Simulation summary

We ran PBE+D3(BJ) on Si2GeO6 in C222, No. 21 (remark: doubtful: it includes the strain energy of another functional's geometry) and found that its enthalpy of mixing ΔH_mix from the P6222 end members SiO2 and GeO2 is 4.032 meV per atom.